First-principles data

Calculations on a Zn vacancy (VZn) in zinc-blende ZnS (F-43m) (total magnetic moment 1 μB for q = +1 and 0 μB for q = 0) with DD-r2SCAN (remark: from an extrapolated curve; such barriers missed their lab check, and real ones can be far lower) yield a classical hole capture barrier at charge 0 from the configuration coordinate diagram of 0.00 eV and a Marcus barrier height for hole trapping at the defect with charge 0 of 0.00 eV. With r2SCAN on HSE06 geometries, we obtain for Y on Hf's site next to interstitial H in HfSiO4 (I41/amd) (charge +1, spin 1/2, about C1 symmetry, nucleus: Hf with 8 O at 2.05 to 2.30 Å, 2.18 Å from the atom with the most spin) a spin density integrated over the atom's Voronoi cell of -0.010 electrons. Calculations on a C atom (bonded to H and 2 C, and to 3 Mo of the surface) of intact adsorbed MgCp2 on clean (110) surface of molybdenum (adsorbate coverage of 0.89 per nm²) with r2SCAN on r2SCAN+rVV10 geometries (remark: partly dissociated, with a bond stretched by over 18%) yield an initial-state Bader charge of C (no core hole) of -0.35 e, a final-state Bader charge of C, including the core-hole charge of -1.20 e and a Bader electron gain ΔN of the adsorbate in response to core ionization (overestimates the transferred charge) of 0.80. Calculations on V,N-codoped polar orthorhombic HfO2 (Pca2₁) with V on 12.5% of cation sites and N on 6.25% of anion sites (zero stress, single Hf28V4O60N4 SQS, single domain, axis 1 ∥ long axis, axis 3 ∥ P (fluorite reference)) with hybrid DFT (HSE06) (remark: not checked against measurements) yield a piezoelectric coefficient d33 of -6.5 pm/V, a piezoelectric coefficient d31 of -19.0 pm/V, a piezoelectric coefficient d32 of 4.3 pm/V, a piezoelectric coefficient d15 of -19.4 pm/V, a piezoelectric coefficient d24 of 3.8 pm/V and a clamped-film piezoelectric coefficient d33,f along c of -6.61 pm/V. Calculations on a Sc–Ta defect pair (ScHf–TaHf) in ordered Hf0.5Zr0.5O2 (Pc) (polar orthorhombic phase, Hf and Zr in alternate (001) planes, charge -1, spin 1/2, about C1 symmetry, nucleus: Ta with 7 O at 2.04 to 2.28 Å, part of the defect and with the most spin) with r2SCAN on HSE06 geometries (remark: transition-metal guests' couplings missed their lab check; the orbital term is left out, and may be large; the isotropic part lacks core polarization; in a test radical the isotropic part was over 25% off the all-electron value) yield an axial component b of the ¹⁸¹Ta hyperfine tensor (A∥ = A_iso + 2b) of -61.3 MHz. Calculations on the band of the symmetric Ga-C stretch of CH3 bonded to Ga (mixed with the Ga-O stretch of O bonded to Ga and Si; motion of the slab's own bonds; 2 modes per cell) at the reacting site after the step O-SiMe3* + GaMe3 → O-GaMe2* + SiMe4 (earlier: SiMe3(NMe2) binds at O-H and loses NMe2 as HNMe2) on α-cristobalite SiO2(101) with a single-silanol density of 4.9 nm⁻² (1.6 nm² surface cell) with r2SCAN+rVV10 (remark: the product may have lower forms; less sure, as it couples to atoms that were held) yield a weight of the assigned motion in the band of 49 %. With rev-vdW-DF2//r2SCAN+rVV10, we obtain for the reaction 1/2 S2(g) → S(surface) on initially bare Ru(10-10), after adsorbing 13.1 S per nm² (0.92 nm² cell) (remark: r2SCAN+rVV10 missed its lab check; a rebuilt layer, which a real surface needn't reach; r2SCAN+rVV10's magnetism here may be an artefact) an average reaction energy from zero to this coverage of -2.39 eV and a mean reaction energy between 8.7 nm⁻² and this coverage of -0.55 eV. With hybrid DFT (HSE06), we obtain for a Si–F defect pair (Si_C–F_i) in 4H-SiC (P63mc) (ground-state configuration in each charge state) (remark: not checked against measurements) a lowest of the three principal elastic dipole components, charge +3, Fermi level pinned to the VBM (positive = lattice dilation) of -1.0 eV, a P2 (principal elastic dipole components ordered P1 ≤ P2 ≤ P3, positive = expansive), q = +3, EF = E_VBM of 34.6 eV and a largest principal elastic dipole component, q = +3, Fermi level referenced to and set at the VBM (positive sign for lattice dilation) of 41.6 eV. Calculations on an O atom (bonded to 1 In and 3 Zn; 3.87 Å from the defect) at interstitial H (charge -1; as H on metal; nearest metals Zn at 1.6 Å, Zn at 1.8 Å, Zn at 2.2 Å, Zn at 3.3 Å and Zn at 3.3 Å) in amorphous In-Zn oxide (In:Zn = 1:5) with DFT (r2SCAN) (remark: such values missed their lab check; a learned potential made the glass; usually not the lowest form at this charge; includes a lasting rearrangement of the glass) yield a ¹⁷O quadrupole coupling C_Q (eQV_zz/h) of -1.92 MHz and a quadrupolar asymmetry parameter ηQ of 0.62. Calculations on P at the Σ5 (210)[001] symmetric tilt grain boundary in bcc W (one solute atom per 0.90 nm²) with DFT (r2SCAN) (remark: this method missed its lab check; may depend strongly on the coverage) yield a ΔE_seg for the most stable segregation site, bulk W substitutional reference (negative = attractive) of -3.50 eV. With r2SCAN-D4/SMD//B3LYP-D4, we obtain for the 2HF-mediated cleavage of the Si–O bond in the SiO_xN_y cluster Si(NH2)(OH)2–OSiH3 in aqueous solution (3 more waters included explicitly, 1 mol dm⁻³ etchant with its components already associated, proceeds associatively) (remark: this method missed its lab check) a free energy of the pre-reaction complex with respect to the isolated reactants at 25 °C of -16.8 kJ mol⁻¹, a G(TS1) − ΣG(isolated reactants) at 25 °C (Si–F bond formation and 2 H transfers) of 0.1 kJ mol⁻¹, a relative free energy ΔG of the adduct IM1 at 25 °C (separated reactants taken as zero) of -48.6 kJ mol⁻¹, a ΔG(isolated reactants → TS2) at 25 °C (Si-F formation and 3 H transfers in TS2) of -6.9 kJ mol⁻¹, a Gibbs free energy of the second intermediate (adduct) relative to the separated reactants at 25 °C of -48.0 kJ mol⁻¹ and a Gibbs energy ΔG of transition state 3 (involving 3 hydrogen transfers) at 25 °C referenced to the reactants at infinite separation of -31.8 kJ mol⁻¹. With harmonic transition-state theory on r2SCAN+rVV10//rev-vdW-DF2, we obtain for SiI2N(CH3)2* → SiIN(CH3)2* + I* on the Si-terminated Mo5Si3(110) surface (remark: the same calculation in rev-vdW-DF2 missed its lab check on barriers) a log10(k1/s⁻¹), forward step, T = 200 °C of 11.6, a log10(k1/s⁻¹), forward step, T = 300 °C of 11.8, a log10(k1/s⁻¹), forward step, T = 400 °C of 11.9 and a log10 of the reverse rate constant in s⁻¹ at 300 °C, per site at unit coverages of 1.4. With r2SCAN+rVV10//rev-vdW-DF2, we obtain for the reaction NiCp2* + O* → Ni(Cp)* + cyclo[CH(O)CHCHCHCH]* on Ni(111) (remark: the same calculation in rev-vdW-DF2 missed its lab check; the program warned about an electronic state; the path may rise further; a lower path, on which other bonds change too, may exist; only an estimate, as no saddle converged) a transition-state energy relative to the separately adsorbed reactants of 0.30 eV. With r2SCAN+rVV10, we obtain for 2H-MoSe2 (P63/mmc) with F on 2.08% of the Se sites (6.7×10²⁰ cm⁻³) (bulk layered crystal, periodic array of neutral dopants, at the undoped r2SCAN+rVV10 lattice, site symmetry m) (remark: not checked against measurements; another form is close in energy, and other methods may prefer it) an average relative change in lattice parameter for an unconstrained cell of -0.116 %, a c-axis lattice strain upon cell relaxation of -0.021 %, a lattice strain ε⊥c for an unconstrained cell of -0.164 %, a relative change in lattice parameter per unit dopant concentration of -1.73 Å³ and a calculated bandgap variation arising from impurity-induced lattice strain alone of 0.002 eV. Calculations on the recoil ejection of MgF2 from the surface of initially bare MgO(100), with O replaced by 2 F at 0.7 per nm² (whole MgF2 group kicked away from the surface along its normal, ligands shared with neighbours included, 4 Mg-O and 5 F-Mg surface bonds, Mg 1.41 Å below the topmost atom, 1.41 nm² slab cell at 0 K) with DFT (r2SCAN) (remark: not checked against measurements) yield a frozen-fragment dissociation energy for loss of neutral MgF2 of 13.91 eV. Calculations on the reaction Si-C + HCl → Si-Cl + H-C of one molecule with one Si-C bond in silicon oxycarbide (amorphous, 9 at% C, 0 at% H, model formula Si42C10O64) (at one 1.89 Å bond picked as typical, with the attacked Si bonded to 2 O and 2 C, and the leaving C to 4 Si at angles of 84°, 103° and 112° to the bond, with the molecule beside it, before it reacts) with r2SCAN+rVV10 (remark: the glass is a bond-switching model) yield a Si–C distance (attacked atom to leaving atom) of 1.87 Å, a d(Si–Cl) between the attacked atom and the Cl from the molecule of 3.34 Å, an internuclear distance r from the transferred H to the Cl of the attacking molecule of 1.31 Å and an internuclear distance r from the migrating H to the leaving-group C of 5.06 Å. With ωB97M-V/SMD//B3LYP-D4, we obtain for the aqueous cleavage of the Si-N bond of Si(NH2)F2-NHSiH3 (a cluster model of silicon nitride) by two HF (3 further explicit waters, etchant at 1 mol/L, its parts already together, associative path) (remark: this method missed its lab check; probably overstates the barrier, as another protonated group would leave first; rough, as its top isn't a saddle; ωB97M-V's Si-N barriers are far below those from measured etch rates) a gas-phase electronic component of the free-energy barrier at 25 °C of 54.3 kJ mol⁻¹, an implicit solvation contribution to the free energy barrier at 25 °C of 12.6 kJ mol⁻¹, a ZPE part of the Gibbs barrier (25 °C) of -11.3 kJ mol⁻¹, a finite-temperature enthalpy correction to the Gibbs free energy barrier (without ZPVE) at 25 °C of 3.0 kJ mol⁻¹ and an activation entropy term −TΔS‡ at 25 °C of -7.6 kJ mol⁻¹. Calculations on an In atom (bonded to 5 O; 3.58 Å from the defect) at an O vacancy (charge 0; the missing O was bonded to 1 In and 2 Ga; nearest metals Ga at 1.5 Å, Ga at 1.6 Å, In at 2.3 Å, Zn at 2.9 Å and Zn at 2.9 Å) in amorphous In-Ga-Zn-O (In:Ga:Zn = 1:2:1) with HSE06 on r2SCAN geometries (remark: such values missed their lab check, which had only other elements; a learned potential made the glass) yield a ¹¹⁵In quadrupolar coupling constant C_Q of 292 MHz. With HISS, we obtain for C interstitial defect in the vicinity of the nitrided SiO2/4H-SiC{0001} polar-face interface (0.4 Å into the 4H-SiC from interface 1, the Si face, (0001), of 4H-SiC against nitrided SiO2, bonded to 4 Si at charge +2, bonded to 4 Si at charge -2) (remark: one site in one model; the defect moves or rebonds away from this site; the same calculation in HSE06 missed its lab check) an effective correlation energy U_eff at charge state 0 of 1.03 eV and an effective correlation energy U_eff at charge state -1 of 0.66 eV. With r2SCAN+rVV10, we obtain for polar orthorhombic (Pca21) HfO2 with Ca on 6.25% of the cation sites and compensating vacancies on 3.12% of the O sites ((111) film at +2% biaxial strain, one quasi-random Hf30Ca2O62 cell, lowest unconstrained path found for polarization reversal in 32 formula units) a transition-state volume per cation of 34.09 Å³ and a calculated Eg (at the transition state) of 4.08 eV. Calculations on the reaction Zr* + 4 F* + 3 CH3OH(g) → ZrF(OCH3)3(g) + 3 HF(g) at the added Zr atom (originally bonded to 6 F) on β-ZrF4(100) with one added ZrF4 unit (1.54 nm² cell) with HSE06-D3(BJ)//r2SCAN+rVV10 (remark: r2SCAN+rVV10 missed its lab check on which materials etch) yield an overall reaction energy per atom removed of 2.84 eV. With optB88-vdW on rev-vdW-DF2 geometries, we obtain for an ordered monolayer of the amine C12H27N (R-NH2 → RNH2*, R = dodecyl) on clean TiC(100) surface (remark: this kind of calculation missed its lab check) a grafting density giving the lowest per-molecule energy (of 3.57, 4.29 and 5.36) of 3.57 molecules/nm². Calculations on the reaction AlCpI2* → AlCpI* + I* on Al-terminated Ni2Al3(10-11) with r2SCAN+rVV10//rev-vdW-DF2 (remark: this method puts whole depositions too far uphill; an adsorbate's ring lies on the surface, and has nearly left its metal) yield a ΔE_rxn (species adsorbed separately) of -0.32 eV. With ωB97M-V//ωB97X-D3(BJ), we obtain for WOF4 + HBr → WOBrF3 + HF (gas-phase protonolysis) (remark: this method missed its lab check on activation energies) a ΔH‡(298 K) relative to separated reactants on the singlet surface of 45.8 kJ mol⁻¹.